{"compound": "Ti₅TaRu₆ (001) surface", "space_group": "Immm, orthorhombic", "system": "19.5 Å thick", "method": "DFT (PBEsol)", "E_vac − E_F [eV]": 4.5}
{"compound": "Ba₂Au₄Ga₃Sb", "space_group": "P4̄m2, tetragonal", "method": "r2SCAN+SOC", "density of states within about 0.4 eV of the Fermi energy [states/eV per atom]": 0.457}